Calculations on the (10-11) surface of TiO2 (P6222) (3.9 Å film) with PBE yield a valence band maximum below the vacuum level of 7.43 eV. Experimentally, TiO2 (phase not stated) has an ionisation energy of 7.3 eV.
With PBE, we obtain for the (11-20) surface of SrCaSTe (R3m) (8.8 Å film) a valence band maximum below the vacuum level of 4.39 eV.
Calculations on the (100) surface of YSc2InN4 (I4/mmm) (11.6 Å film) with PBEsol yield a valence band maximum below the vacuum level of 3.82 eV.
Calculations on the (0001) facet of trigonal tin oxide SnO2 (P3221, #154) (8.3 Å film) with LDA yield a valence band maximum below the vacuum level of 7.69 eV. Measurements on SnO2 (P42/mnm) find an ionisation energy of 7.9 eV.
With LDA, we obtain for a sheet of gamma-GaSe (R3m) (4 layers) (remark: doubtful) a valence band maximum below the vacuum level of 5.45 eV. Experimentally, GaSe (phase not stated) has an ionisation energy of 5.4 eV.
With WC, we obtain for the (100) surface of In3AsSb2 (I-4m2) (4.5 Å film) a valence band maximum below the vacuum level of 4.74 eV.
Calculations on a free-standing 2D crystal of In2Sb4Se6Te3 with PBE yield a valence band maximum below the vacuum level of 5.19 eV.
Calculations on the (11-20) facet of rhombohedral magnesium cadmium zinc sulfide Mg2CdZn2S5 (R3m, #160) (3.9 Å film) with PBE yield a valence band maximum below the vacuum level of 6.11 eV.
Calculations on the (010) facet of orthorhombic MgGeP2 (Pna21, #33) (8.2 Å film) with r²SCAN yield a valence band maximum below the vacuum level of 5.71 eV.
Calculations on the (010) facet of monoclinic In3Al2PAs4 (Cm, #8) (6.3 Å film) with PBE yield a valence band maximum below the vacuum level of 5.18 eV.
With PBE, we obtain for the (11-20) facet of rhombohedral gallium aluminum arsenide Ga3Al2As5 (R3m, #160) (4.1 Å film) a valence band maximum below the vacuum level of 5.40 eV.
With r²SCAN, we obtain for the (010) surface of IrSbTe (Pca21) (12.8 Å film) a valence band maximum below the vacuum level of 5.07 eV.
With HSE06@PBE, we obtain for a Sn atom occupying a B lattice site (Sn_B) in a sheet of BN (under +1.6% of biaxial strain in its plane, 1 in 16) (remark: doubtful) a valence band maximum below the vacuum level of 5.98 eV.
Calculations on a sheet of Sn3SSe5 with PBEsol (remark: doubtful) yield a valence band maximum below the vacuum level of 5.96 eV.
With PBE+D3(BJ)+U, we obtain for a sheet of ZnSn3O4 (I4mm) (3 layers) (remark: doubtful) a valence band maximum below the vacuum level of 5.10 eV.
Calculations on the (11-20) facet of rhombohedral Ga4AlP2As3 (R3m, #160) (7.9 Å film) with HSE06 yield a valence band maximum below the vacuum level of 5.60 eV.
Calculations on a free-standing 2D crystal of BiSbTe3 with PBEsol+D3(BJ) yield a valence band maximum below the vacuum level of 5.11 eV.
With PBE0@PBE, we obtain for the (0001) surface of β-Si3N4 (P63/m) (7.3 Å film) a valence band maximum below the vacuum level of 7.07 eV.
With r²SCAN, we obtain for the (11-20) surface of GaAlNAs (P3m1) (5.4 Å film) a valence band maximum below the vacuum level of 5.29 eV.
With PBEsol, we obtain for the (11-20) surface of Zn2SeTe (P3m1) (8.3 Å film) a valence band maximum below the vacuum level of 5.51 eV.
Calculations on the (11-20) surface of Ge2Si (P3m1) (4.0 Å film, hydrogen-capped) with PBEsol yield a valence band maximum below the vacuum level of 4.94 eV.
With PBEsol, we obtain for a free-standing 2D crystal of tin platinum selenide SnPt2Se6 a valence band maximum below the vacuum level of 5.43 eV.
Calculations on the (10-11) facet of rhombohedral SiSn (R-3m, #166) (3.6 Å film, hydrogen-capped) with PBEsol yield a valence band maximum below the vacuum level of 5.18 eV.
Calculations on a free-standing 2D crystal of monoclinic BiSbSe2Te (C2/m, #12) (1 layer) with PBEsol+D3 yield a valence band maximum below the vacuum level of 5.48 eV.
With PBEsol, we obtain for the (100) surface of BaTeS2 (P-421m) (10.8 Å film) a valence band maximum below the vacuum level of 5.10 eV.
Calculations on the (10-10) facet of hexagonal CdTe (12.1 Å film) with HSE06@PBE yield a valence band maximum below the vacuum level of 5.73 eV. In the lab, CdTe (F-43m) shows an ionisation energy of 5.9 eV (photoemission threshold).
Calculations on the (100) surface of Sc2AlN3 (C2/m) (13.8 Å film) with PBE yield a valence band maximum below the vacuum level of 4.08 eV.
With HSE06, we obtain for the (11-20) facet of trigonal TiSiC2 (P3m1, #156) (8.1 Å film) a valence band maximum below the vacuum level of 4.73 eV.
With LDA, we obtain for a free-standing 2D crystal of Mg2Cd2I5Cl3 (remark: doubtful) a valence band maximum below the vacuum level of 6.33 eV.
With PBE, we obtain for the (010) facet of monoclinic Sc2TiSiO7 (Cm, #8) (4.4 Å film) a valence band maximum below the vacuum level of 5.30 eV.
Calculations on the (11-20) facet of rhombohedral Mg4SiGe (R-3m, #166) (11.2 Å film) with r2SCAN+D3(BJ) yield a valence band maximum below the vacuum level of 4.06 eV.
With HSE06@PBE, we obtain for a free-standing 2D crystal of monoclinic HfPtS2Se2 (Pm, #6) (1 layer) (remark: doubtful) a valence band maximum below the vacuum level of 6.20 eV.